Computed values

Crystal	Space group	Method	Result
Rb₄SrBr₆	R3̄c	r2SCAN+rVV10	minimum Sr–Br interatomic distance 3.01 Å; minimum Rb–Br interatomic distance 3.40 Å
Fe₂Sc₂O₇	Fd3̄m	r2SCAN+U	magnetic moment at the Fe site 3.56 μB
LiNiPdF6	P42nm	r2SCAN+U	abs(CQ) for Ni 12.9 MHz; Ni NQR frequency ν_NQR (highest line) 7.07 MHz
ZrFe2Si2	I4/mmm	r²SCAN	orbital-resolved DOS at EF for Zr 4d (eV⁻¹ per Zr atom) 0.31; orbital-resolved DOS at EF for Fe 3d (eV⁻¹ per Fe atom) 0.36; orbital-resolved DOS at EF for Si 3p (eV⁻¹ per Si atom) 0.086
Cs₂HgTl₂Te₂	C2/m	r2SCAN+rVV10	effective hole mass along a direction 7° from the a axis 0.19 mₑ; effective hole mass parallel to b 1.2 mₑ; hole effective mass at 7° from the normal to the ab plane 3.6 mₑ
Ba₅ZnGa₂	I4/mcm	r²SCAN	Js 0.006 T; spin polarisation at the Fermi level 33 %
Tl₃AmS₃	P2₁/m	r2SCAN+rVV10	avg. Bader charge (Tl) 0.52 e; avg. Bader charge (Am) 1.71 e; avg. Bader charge (S) -1.09 e
lutetium tantalate (LuTaO₄)	P2₁/c	r²SCAN	electron band mass 1.90 mₑ
BaAg2SiTe3Se	Cm	r2SCAN+rVV10 shifted to the HSE06 gap	RI (long-wavelength limit) 2.78; high-frequency dielectric constant 7.74; refractive index at 589 nm 3.19; optical birefringence (λ → ∞) 0.287; refractive-index anisotropy at 589 nm 0.394; threshold energy for direct absorption of 1 per micrometer 2.11 eV
Na2GaRhO4	P2/m	r²SCAN	enthalpy of formation -1.7 eV/atom
Hf3VFe8	R3m	r²SCAN	Fermi-level DOS including spin-orbit effects 0.69 per eV per atom; cohesive energy with SOC 5.15 eV/atom
C₃H₆S₄	P2₁/c	r2SCAN+rVV10	effective mass of holes at 9° to the bc-plane normal 2.6 mₑ; effective hole mass parallel to b 4.4 mₑ; mh at 9° to [001] 6.6 mₑ